ligand-elimination step Ru(CH2CHCH2)* + H* → Ru* + CH3CHCH2* on Ru(0001); harmonic transition-state theory on RPBE//rev-vdW-DF2 (remark: the saddle is only one stage's, and another may be higher; DFT didn't follow the whole path); log10 of the forward rate constant in s⁻¹ (200 °C, per site at unit coverages): -4.5; log10 of the forward rate constant in s⁻¹ (300 °C, per site at unit coverages): -1.6; log10 of the forward rate constant in s⁻¹ (400 °C, per site at unit coverages): 0.4; log10 of the backward rate constant in s⁻¹ (300 °C, per site at unit coverages): 5.1